With PBEsol on HSE06 geometries, we obtain for the point defect Ag_i in monoclinic HfO2 (charge 0, spin 1/2, about C1 symmetry, nucleus: O with 3 Hf at 2.15 to 2.16 Å and 1 Ag at 2.18 Å, 2.18 Å from the atom with the most spin) (remark: this charge is never the stable one; the sign means little, as η is near 1) a ¹⁷O NQCC of 1.69 MHz.